Calculated properties

Formula, Space group, Functional, Remark, Energy of mixing from Cs2Na2OAt2 and Cs2K2OAt2 in the I4/mmm structure [meV/atom]
Cs₂KNaOAt₂, Immm, r²SCAN, doubtful: the cell and its end members may not have kept one structure, -2.319